GaInAs$_{2}$O$_{8}$ (#5) by mTASK (remark: doubtful) => orientationally averaged effective hole mass (harmonic average) 4.425 m_e